Computed values

Calculations on Zn₂Hg₂S₃Se (R3m) with HLE16 yield a computed minimum direct band gap of 1.417 eV.